Relaxed structures from a DFT study of the etch step *NH + HCl(g) → Cl (on 1 Al) + *NH-H (HCl splitting its H-Cl bond) on AlN(10-10), with one F on each top Al and one H on each top N

They can include metastable forms, forms that only their symmetry keeps from distorting, and reference structures, such as a clean host or a free molecule. Many lattices were held, and may come from another functional. Learned potentials proposed many of the starting structures, and made any amorphous part.

A slab (48 Al, 1 Cl, 12 F, 13 H and 48 N atoms), relaxed in r2SCAN+rVV10 with the first 60 atoms held:
122
Lattice="10.556 0 0 -4.6852 8.7729 0 0 0 27.5" pbc="T T F"
F 1.662 0.183 6
F 4.399 1.645 6
F 7.137 3.107 6
F -0.681 4.57 6
F 2.057 6.031 6
F 4.794 7.494 6
H 8.136 1.237 6.637
H 0.318 2.699 6.636
H 3.056 4.161 6.636
H 5.794 5.623 6.637
H -2.025 7.085 6.637
H 0.713 8.548 6.637
Al 1.38 0.71 7.552
N 8.307 0.917 7.597
Al 4.118 2.172 7.552
N 0.489 2.379 7.597
Al 6.856 3.635 7.552
N 3.227 3.841 7.597
Al -0.963 5.097 7.552
N 5.964 5.304 7.597
Al 1.775 6.559 7.552
N -1.854 6.766 7.597
Al 4.513 8.021 7.552
N 0.884 8.228 7.597
Al 6.636 0.751 8.45
N 3.015 0.944 8.467
Al -1.182 2.213 8.45
N 5.753 2.406 8.467
Al 1.556 3.675 8.45
N -2.065 3.868 8.467
Al 4.294 5.137 8.45
N 0.672 5.33 8.467
Al -3.524 6.599 8.45
N 3.41 6.792 8.467
Al -0.787 8.061 8.45
N -4.408 8.254 8.467
N 6.924 0.213 10.236
N -0.894 1.675 10.236
N 1.843 3.137 10.236
N 4.581 4.599 10.236
N -3.237 6.062 10.236
N -0.499 7.524 10.236
Al 0 0 10.25
Al 2.738 1.462 10.25
Al 5.476 2.924 10.25
Al -2.342 4.386 10.25
Al 0.395 5.848 10.25
Al 3.133 7.311 10.25
Al 5.278 0.001 11.14
Al 8.015 1.463 11.14
Al 0.197 2.925 11.14
Al 2.935 4.387 11.14
Al 5.673 5.849 11.14
Al -2.145 7.311 11.14
N 1.646 0.213 11.15
N 4.383 1.675 11.15
N 7.121 3.137 11.151
N -0.697 4.6 11.15
N 2.041 6.062 11.15
N 4.779 7.524 11.15
Al 1.368 0.733 12.939
N 8.293 0.944 12.929
Al 4.106 2.194 12.939
N 0.475 2.407 12.928
Al 6.844 3.656 12.938
N 3.213 3.869 12.928
Al -0.974 5.119 12.938
N 5.95 5.33 12.927
Al 1.764 6.581 12.939
N -1.867 6.793 12.928
Al 4.501 8.043 12.94
N 0.869 8.255 12.929
Al 6.646 0.732 13.826
N 3.015 0.944 13.842
Al -1.171 2.193 13.827
N 5.753 2.406 13.84
Al 1.568 3.657 13.825
N -2.065 3.867 13.838
Al 4.304 5.12 13.825
N 0.672 5.331 13.84
Al -3.515 6.582 13.822
N 3.409 6.794 13.842
Al -0.777 8.043 13.826
N -4.409 8.256 13.84
Al -0.01 0.018 15.628
N 6.922 0.213 15.61
Al 2.727 1.483 15.628
N -0.893 1.674 15.612
Al 5.465 2.945 15.623
N 1.845 3.139 15.608
Al 8.201 4.407 15.618
N 4.582 4.599 15.607
Al 0.386 5.869 15.622
N -3.237 6.061 15.601
Al 3.123 7.332 15.629
N -0.5 7.523 15.611
N 1.663 0.187 16.471
Al 8.025 1.444 16.521
N 4.399 1.65 16.476
Al 0.209 2.909 16.518
N 7.135 3.113 16.47
Al 2.947 4.368 16.52
N -0.685 4.576 16.468
Al 5.685 5.83 16.512
N 2.054 6.034 16.477
Al -2.138 7.292 16.511
N 4.792 7.493 16.474
Al 0.603 8.755 16.521
H 1.472 0.467 17.444
H 4.229 1.975 17.437
H 6.967 3.431 17.433
H -0.851 4.882 17.434
H 1.884 6.354 17.439
H 4.662 7.805 17.447
F 8.284 0.938 18.084
F 0.486 2.437 18.086
F 3.256 3.852 18.072
F 6.002 5.299 18.063
F -1.892 6.749 18.077
F 0.861 8.216 18.075
H -3.519 7.212 19.403
Cl -4.301 8.226 19.554
